Computed values

At the vdW-DF-cx level, a neutral Te-on-Bi antisite (site 1 of 2) in Bi₂InSbTe₆ [Cm] (pure-element reservoirs, 30-atom supercell) (remark: doubtful: it includes the strain energy of another functional's geometry) shows an energy of formation of 0.95 eV.
According to PET-OMat-S (machine-learned potential), a neutral Sb-on-In antisite in a sheet of InSbSe₃ (pure-element reservoirs, 20-atom supercell) has an energy of formation of 0.51 eV.